Computed values

compound & system & theory & remark & excess energy over a mechanical mixture of 0.5 perovskite BaTiO₃ and 0.5 perovskite NdAlO₃ [meV per formula unit] \\
\hline
perovskite BaTiO3 with 4 Nd for Ba and 4 Al for Ti in 8 formula units & one quasi-random cell, stress-free & r²SCAN+rVV10 & not checked against measurements & 257.5 \\